Computed values

DFT (r2SCAN) gives AlAg2CaS4 (space group I-42m) a worst-axis resistivity scaling figure of merit ρ0 × λ of 75.5 ×10⁻¹⁶ Ω m².
DFT (r2SCAN) predicts that AlFeY2C (space group P4/mmm) has a worst-axis resistivity scaling figure of merit ρ0 × λ of 39.1 ×10⁻¹⁶ Ω m².
DFT (r2SCAN) gives SrRuIrP2 (space group I-4m2) a worst-axis resistivity scaling figure of merit ρ0 × λ of 54.4 ×10⁻¹⁶ Ω m².
DFT (r2SCAN) predicts that YMnAl (space group Imma) has a worst-axis resistivity scaling figure of merit ρ0 × λ of 16.2 ×10⁻¹⁶ Ω m².
DFT (r2SCAN) predicts that Ba2LaAg2TaO8 (space group P4/mmm) has a worst-axis resistivity scaling figure of merit ρ0 × λ of 696 ×10⁻¹⁶ Ω m².
DFT (r2SCAN) predicts that GaRu5Ge4 (space group P4/mmm) has a worst-axis resistivity scaling figure of merit ρ0 × λ of 17.1 ×10⁻¹⁶ Ω m².
DFT (r2SCAN) predicts that ordered Hf1.5Ti0.5SnC (space group P3m1) has a worst-axis resistivity scaling figure of merit ρ0 × λ of 30.7 ×10⁻¹⁶ Ω m².
DFT (r2SCAN) predicts that La2MgIn2 (space group P4/mbm) has a worst-axis resistivity scaling figure of merit ρ0 × λ of 37.9 ×10⁻¹⁶ Ω m² and a spin polarization P of the electric current of -14 %.
DFT (r2SCAN) predicts that Ga4RhZr (space group Cmcm) has a worst-axis resistivity scaling figure of merit ρ0 × λ of 32.2 ×10⁻¹⁶ Ω m².
DFT (r2SCAN) gives Cu2Zr3 (space group P4/mmm) a worst-axis resistivity scaling figure of merit ρ0 × λ of 31.0 ×10⁻¹⁶ Ω m² and a spin polarization P of the electric current of -15 %.
r²SCAN+rVV10 predicts that Au5Ge2Te7 (space group C2) has a worst-axis resistivity scaling figure of merit ρ0 × λ of 60.7 ×10⁻¹⁶ Ω m².
DFT (r2SCAN) gives Fe2HfSi2 (space group Pbcm) a worst-axis resistivity scaling figure of merit ρ0 × λ of 48.0 ×10⁻¹⁶ Ω m².
DFT (r2SCAN) gives Ni2TaTi3 (space group P4/mmm) a worst-axis resistivity scaling figure of merit ρ0 × λ of 16.2 ×10⁻¹⁶ Ω m².
DFT (r2SCAN) gives Mo5V5Si6 (space group Amm2) a worst-axis resistivity scaling figure of merit ρ0 × λ of 33.9 ×10⁻¹⁶ Ω m².
DFT (r2SCAN) gives MgRh5Al6 (space group Immm) a worst-axis resistivity scaling figure of merit ρ0 × λ of 25.7 ×10⁻¹⁶ Ω m².
DFT (r2SCAN) predicts that MgAu3Zn (space group P21/m) has a worst-axis resistivity scaling figure of merit ρ0 × λ of 16.2 ×10⁻¹⁶ Ω m².
DFT (r2SCAN) predicts that Pt2As (space group C2/m) has a worst-axis resistivity scaling figure of merit ρ0 × λ of 16.5 ×10⁻¹⁶ Ω m².
DFT (r2SCAN) predicts that YLa (space group R3m) has a worst-axis resistivity scaling figure of merit ρ0 × λ of 56.0 ×10⁻¹⁶ Ω m² and a spin polarization P of the electric current of 0.0 %.
DFT (r2SCAN) predicts that Rh3Pr2Si (space group R-3m) has a worst-axis resistivity scaling figure of merit ρ0 × λ of 16.5 ×10⁻¹⁶ Ω m².
DFT (r2SCAN) gives HfMg4 (space group I4/mmm) a worst-axis resistivity scaling figure of merit ρ0 × λ of 28.2 ×10⁻¹⁶ Ω m².
r²SCAN+rVV10 predicts that AgTeSe2 (space group P4/mmm) has a worst-axis resistivity scaling figure of merit ρ0 × λ of 15.3 ×10⁻¹⁶ Ω m².
DFT (r2SCAN) predicts that Al2Au4MgY (space group R-3m) has a worst-axis resistivity scaling figure of merit ρ0 × λ of 15.5 ×10⁻¹⁶ Ω m².
DFT (r2SCAN) gives CoFeHfSi2 (space group I-4m2) a worst-axis resistivity scaling figure of merit ρ0 × λ of 16.5 ×10⁻¹⁶ Ω m².
DFT (r2SCAN) predicts that Y2Ir4GaGe3 (space group P-4m2) has a worst-axis resistivity scaling figure of merit ρ0 × λ of 23.0 ×10⁻¹⁶ Ω m².